Crystal	Space group	Case	Method	Remark	Net spin on the atom (in its Voronoi cell) [electrons]
diamond cubic Si	Fd-3m	vanadium in an interstitial position, charge 0, spin 5/2, about Td symmetry, nucleus: Si with 4 Si at 2.35 to 2.36 Å, 8.18 Å from the atom with the most spin, mean of 12 alike	PBEsol on HSE06 geometries	the ground state is unsure	0.010